Computed values

r²SCAN+rVV10 run on BaScAuS3 [P21/m], (010) surface, 9.8 Å film finished: ionization potential = 5.1 eV
DFT (PBEsol) run on CdZn2S3 [R3m], (11-20) surface, 3.9 Å film finished: ionization potential = 6.2 eV
DFT (r2SCAN) run on CsKSiH6(110) surface [F-43m], 8.6 Å thick film finished: ionization potential = 4.5 eV
r²SCAN+SOC run on WSnF5 (tungsten tin fluoride) [C2/c], (100) face, 8.4 Å thick film finished: ionization potential = 4.2 eV
DFT-LDA run on Bi2S2Se, 2D form finished: ionization potential = 6.4 eV
mBEEF run on TiTe4 (titanium telluride) [P4/mcc], (110) face, 9.1 Å thick film finished: ionization potential = 5.0 eV
sX-LDA run on TeS2 (tellurium disulfide) [C2], 2D form, 2-layer stack finished: ionization potential = 6.2 eV
EV93 run on CdInAsS(11-20) surface [R3m], 12.7 Å thick film finished: ionization potential = 5.0 eV
DFT (PBEsol) run on InI2, (001) film, about 11 Å thick, with Br for the outermost I finished: ionization potential = 6.1 eV
DFT (PBEsol) run on Cs3IrF6 (cesium iridium fluoride) [C2/m], (010) face, 6.4 Å thick film finished: ionization potential = 3.1 eV
DFT-LDA run on InAl3P3As [Cm], (010) surface, 9.9 Å film finished: ionization potential = 5.6 eV
mBEEF run on CaCO3 [P-1], (001) surface, 6.2 Å film finished: ionization potential = 6.3 eV